DFT results

At the HSE06 on r2SCAN geometries level, a Ga atom (bonded to 5 O; 3.66 Å from the defect) at an O vacancy holding one H (charge +1; as H on metal; the missing O was bonded to 1 Ga and 2 Zn; nearest metals Ga at 1.6 Å, Zn at 2.0 Å, Zn at 2.1 Å, Zn at 3.4 Å and Ga at 3.6 Å) in underdense amorphous InGaZnO₄ of density 5.24 g/cm³ (remark: such values missed their lab check; a learned potential made the glass; the sign means little, as η is near 1) shows a quadrupole coupling C_Q of ⁷¹Ga of -12.8 MHz.